At the PBEsol ΔSCF on r²SCAN geometries level, the (Al_Sc–V_O) defect complex in cubic Sc2O3 (charge 0, on the Sc site with 6 O at 2.12 Å, atom: O with 1 Al at 1.97 Å and 3 Sc at 2.10 to 2.16 Å, 2.0 Å from the defect) (remark: such values missed their lab check) shows a core-level O 1s binding-energy shift (relative to the perfect crystal) of -0.05 eV. At the HSE06 ΔSCF on r²SCAN geometries level, an O atom (of a hydroxyl; neighbours In at 2.18 Å (which has 4 O), In at 2.32 Å (6 O), In at 2.32 Å (6 O); H at 0.979 Å; 0.98 Å from the defect) at interstitial H (charge -1; as a hydroxyl; nearest metals In at 2.4 Å, In at 2.7 Å, In at 2.8 Å, In at 2.8 Å and Zn at 3.2 Å) in amorphous oxide of In and Zn in the atomic ratio 5:1 (remark: a learned potential made the glass; it may ionize in a larger cell; metals trap two of the electrons, and in HSE06 such forms are almost never as stable as charge +1; includes a lasting rearrangement of the glass; without the cell's charged background, about 0.2 eV higher per unit of positive charge) shows a core-level O 1s binding-energy shift (relative to its element's mean in the defect-free film) of 2.04 eV. According to r²SCAN ΔSCF on r²SCAN+rVV10 geometries, a surface O atom (bonded to 3 La, and to Si of the adsorbate; 0.5 Å above the adsorbate-free surface's top heavy atom) beside reacted SiH2I2 (split into H2ISi (on La and O) and I (on La)) on adsorbate-free hexagonal La2O3(0001) (coverage 0.83 × 10¹⁴ cm⁻²) (remark: its lab check passed, but had no case like this; the substrate's O line converged slowly; other products may be lower; a little less sure, as it converged slowly) has a core-level O 1s binding-energy shift (relative to the substrate's own line) of 2.46 eV and a final-state (screening) part of the O 1s shift (relative to the substrate's own line) of 0.83 eV. At the r²SCAN ΔSCF on HSE06 geometries level, an O atom (bonded to 3 Al at 1.76 to 1.79 Å; 1.4 Å into the amorphous Al2O3 from the interface) in a stack of a-Al2O3 on a-In3GaZn2O8 (remark: atoms' shifts narrowly missed their lab check; one small model of the interface) shows a core-level O 1s binding-energy shift (relative to the mean line inside the amorphous Al2O3) of 0.68 eV.